Simulation summary

[HSE06 on r2SCAN+rVV10 geometries] wurtzite Al0.75Sc0.25N with 2.08% of the anions replaced by As, unstressed, one Al36Sc12N47As SQS, +P to −P along the lowest unconstrained path located, 48 f.u. switched: calculated bandgap energy (at the transition state) = 3.63 eV
[r2SCAN on r2SCAN+rVV10 geometries] amorphous GeSe2, one H2O molecule, at one cell's lowest site, centred 2.98 Å from the nearest atom of the undisturbed glass, closest contact H to Se 2.59 Å (remark: not checked against measurements; a learned potential made the glass): solution energy (relative to the free gas, negative if bound) = -0.33 eV